At the LDA level, a two-dimensional (2D) nanosheet of Bi$_{4}$SeTe$_{5}$ (#10) (2-layer) shows an electron affinity (EA) of 4.84 eV.
According to GGA-PBE, the (11-20) surface of Al2GaNP2 (P3m1) (5.5 Å film) has an electron affinity (EA) of 4.59 eV.